Simulation summary

Compound, Theory, E − E_initial [eV]
"Si: the Si(001) surface with 4 Cl added and 2 Si removed, structure 103bd8", r2SCAN, -0.54